{"formula": "cubic ILi", "xc": "G0W0 with spin-orbit coupling", "computed band gap [eV]": 6.2, "experiment": "band gap = 6.1 eV (NaCl structure)"}
{"formula": "rhombohedral Ba6BrNSn2", "sg": "R-3", "xc": "HSE06", "computed band gap [eV]": 0.8}
{"formula": "monoclinic O6Sc5", "sg": "C2/m", "xc": "r2SCAN", "computed band gap [eV]": 0.0}
{"formula": "hexagonal C4MoTi2V", "sg": "P63/mmc", "xc": "r2SCAN", "computed band gap [eV]": 0.0}
{"formula": "monoclinic O4SnZr", "sg": "P2/c", "xc": "HSE06", "computed band gap [eV]": 4.1}
{"formula": "Rh2GeO5", "sg": "P-1", "xc": "HSE06", "computed band gap [eV]": 2.5}
{"formula": "VO(AsO4)", "sg": "P4/n", "xc": "HSE06", "computed band gap [eV]": 3.6}
{"formula": "triclinic Cr2Li5O12V5", "sg": "P1", "xc": "r2SCAN+U", "computed band gap [eV]": 0.8}